Relaxed structures from a DFT study of the gas-phase protolysis Ti(CH3)Cl3 + N2H4 → Ti(NH2NH)Cl3 + CH4

They can include metastable forms and fragments. Learned potentials proposed many of the starting structures.

The reactants' complex (1 C, 3 Cl, 7 H, 2 N and 1 Ti atoms, singlet), relaxed in ωB97X-D3(BJ):
14
pbc="F F F"
Ti -0.646 -0.358 1.081
C -1.462 -0.481 -0.784
H -2.423 0.055 -0.762
H -1.654 -1.554 -0.955
H -0.806 -0.065 -1.562
Cl -0.32 1.744 1.757
Cl -2.53 -0.817 2.128
Cl 0.539 -2.156 1.692
N 1.35 1.136 -0.948
H 2.317 1.389 -1.125
H 0.902 1.907 -0.463
N 1.289 0.009 -0.076
H 1.435 -0.832 -0.627
H 2.01 0.024 0.645
